[HSE06 (partly with r2SCAN force constants) + T-matrix and Boltzmann transport] wurtzite AlN [P63mc], Hf on Al's site, charge +1, no free-carrier scattering, 1e20 defects/cm³ (remark: the same calculation in r2SCAN missed its lab check on dopants that give free carriers; the defect's scattering is probably a little low): lattice thermal conductivity perpendicular to the c axis at room temperature = 111 W/m·K, lattice thermal conductivity along the c axis at room temperature = 116 W/m·K
[HSE06 (partly with r2SCAN force constants) + T-matrix and Boltzmann transport] 3C-SiC [F-43m], point defect Cd_Si, 1E20 defects/cc, defect charge -2, free-carrier scattering off (remark: the same calculation in r2SCAN missed its lab check on dopants that give free carriers; may not be converged in the phonon mesh; from a small supercell, whose images affect the defect strongly): lattice thermal conductivity κL at room temperature in the mass-only approximation for defect scattering = 220 W/m·K
[HSE06 (partly with r2SCAN force constants) + T-matrix and Boltzmann transport] beta-Si3N4 [P63/m], Mg on Si's site, neutral, 2 unpaired electrons, 1e20 defects/cm³ (remark: the same calculation in r2SCAN missed its lab check; leaves out scattering by the defect's spin or reorientation; this method makes the pure crystal's conductivity far too high; the force constants are rough): lattice thermal conductivity perpendicular to the c axis at room temperature = 57.5 W/m·K, lattice thermal conductivity along the c axis at room temperature = 101 W/m·K
[HSE06 (partly with r2SCAN force constants) + T-matrix and Boltzmann transport] α-Al2O3 [R-3c], point defect P_O, charge state +5, off-site P (interstitial–vacancy-like), free-carrier scattering neglected, directionally averaged (remark: the same calculation in r2SCAN missed its lab check on dopants that give free carriers; the defect's scattering is probably a little low): kL (300 K, defect conc. 1e17 cm⁻³) = 37.3 W/m·K, phonon heat conductivity for 1 × 10¹⁸ defects per cubic centimetre at room temperature = 37.0 W/m·K, phonon thermal conductivity at room temperature and a defect density of 1 × 10¹⁹ cm⁻³ = 34.3 W/m·K, κph (T = 300 K, N_def = 1 × 10²⁰ cm⁻³) = 22.7 W/m·K, κ_lat(300 K) at a defect concentration of 1×10²¹ cm⁻³ = 10.1 W/m·K
[PBEsol (partly with r2SCAN force constants) + T-matrix and Boltzmann transport] BN [F-43m], point defect C_B, off-centre C configuration with q = -1, phonon–electron scattering omitted (remark: the same calculation in r2SCAN missed its lab check on dopants that give free carriers; the defect's scattering is probably a little low): kL (300 K, defect conc. 1e17 cm⁻³) = 867 W/m·K, phonon heat conductivity for 1 × 10¹⁸ defects per cubic centimetre at room temperature = 857 W/m·K, phonon thermal conductivity at room temperature and a defect density of 1 × 10¹⁹ cm⁻³ = 769 W/m·K, κph (T = 300 K, N_def = 1 × 10²⁰ cm⁻³) = 464 W/m·K, κ_lat(300 K) at a defect concentration of 1×10²¹ cm⁻³ = 199 W/m·K
[r2SCAN + T-matrix and Boltzmann transport] B1 MgO, point defect B_Mg, neutral, off-center B, 1 unpaired electron, defect concentration 1×10²⁰ cm⁻³ (remark: this method missed its lab check; leaves out scattering by the defect's spin or reorientation): LTC at room temperature with a 20 nm boundary MFP = 15.6 W/m·K, LTC at room temperature with a 100 nm boundary MFP = 23.9 W/m·K, LTC at room temperature with a 1000 nm boundary MFP = 32.2 W/m·K
[HSE06 (partly with r2SCAN force constants) + T-matrix and Boltzmann transport] GaInZnO4 [R3m], point defect Si_Zn, modeled as ordered, 1 x 10^20 defects per cm^3 of charge +2, ignoring phonon scattering by free carriers, mean over all directions (remark: the same calculation in r2SCAN missed its lab check on dopants that give free carriers; the defect's scattering is probably a little low; the real, disordered material conducts heat much less well): LTC at room temperature with a 20 nm boundary MFP = 4.73 W/m·K, LTC at room temperature with a 100 nm boundary MFP = 7.50 W/m·K, LTC at room temperature with a 1000 nm boundary MFP = 11.8 W/m·K
[r2SCAN + T-matrix and Boltzmann transport] alpha-Ga2O3, point defect Mg_Ga, -1 charge state, excluding phonon scattering by free carriers, isotropic average (remark: this method missed its lab check on dopants that give free carriers; the defect's scattering is probably a little low): kL (300 K, defect conc. 1e17 cm⁻³) = 16.3 W/m·K, phonon heat conductivity for 1 × 10¹⁸ defects per cubic centimetre at room temperature = 16.3 W/m·K, phonon thermal conductivity at room temperature and a defect density of 1 × 10¹⁹ cm⁻³ = 16.3 W/m·K, κph (T = 300 K, N_def = 1 × 10²⁰ cm⁻³) = 15.8 W/m·K, κ_lat(300 K) at a defect concentration of 1×10²¹ cm⁻³ = 13.2 W/m·K